VW2MoSi8 (space group Pmmm); LDA (remark: doubtful: it includes the strain energy of another functional's geometry); heat of formation: -0.5 eV/atom
Ta5ZrCN2 (space group P3m1); r2SCAN; heat of formation: -0.9 eV/atom
TaMo2 (space group Cmcm); HSE06; heat of formation: -0.2 eV/atom
CaLaAuCu (space group F-43m); r2SCAN; heat of formation: -0.5 eV/atom